Compound & Symmetry & Theory & Polycrystalline shear wave velocity [km/s] & Debye temperature Θ$_D$ from the average sound velocity [K] \\
\hline
KLaO$_6$Ti$_2$ & C2/m & GGA-PBEsol & 3.285 & 429.5 \\
SSc$_2$Se$_3$Sn & Cm & GGA-PBEsol & 2.328 & 264.0 \\
In$_2$N$_3$Sc & Immm & GGA-PBEsol & 3.816 & 549.7 \\
CuScSe$_2$ & Pnma & GGA-PBEsol & 2.502 & 306.2 \\